DFT results

PBEsol+D3(BJ) gives the (110) surface plane of orthorhombic LaSO in Cmce (8.0 Å thick layer) an electron affinity (EA) of 1.68 eV.
r²SCAN+rVV10 predicts that the (010) surface plane of monoclinic K$_5$AuCl$_4$ in C2/m (4.4 Å thick layer) has an E$_{surf}$ of 0.31 J m⁻².
BEEF-vdW gives cubic Co$_6$BSn$_2$ in Fm$\bar{3}$m a formation enthalpy of -0.04 eV/atom.
DFT-HSE06 gives Bi substituting for Ge (site 1 of 3) in ZrTiNi2Ge4 in P4mm (1 in 16) an energy of substitution of 1.45 eV.
DFT-PBEsol predicts that hexagonal BaSr$_2$Ag$_6$ in P6/mmm has a N(E) within ~0.2 eV of E$_F$ of 0.351 states/eV per atom, a G$_H$ of 18.01 GPa, an isotropic Young's modulus in the Voigt–Reuss–Hill (VRH) scheme of 47.28 GPa, an elastic stiffness constant C$_{11}$ of 85.33 GPa, an elastic stiffness constant C$_{12}$ of 52.34 GPa and an elastic stiffness constant C$_{13}$ of 26.71 GPa.
DFT-r2SCAN gives the (11$\bar{2}$0) surface plane of rhombohedral HgAsP in R3m (3.5 Å thick layer) a N(E) within ~0.2 eV of E$_F$ of 0.389 states/eV per atom.
DFT (LDA) predicts that a (10-10) film of YNi$_2$Ge (~10 Å thick, indexed on the ordered crystal's axes, outermost Ni replaced by Au) has a N(E) within ~0.2 eV of E$_F$ of 0.664 states/eV per atom.
DFT-r2SCAN predicts that a (100) film of MgLaY (t ≈ 8 Å, outermost Mg atoms replaced with In) has a vacuum work function of 3.31 eV.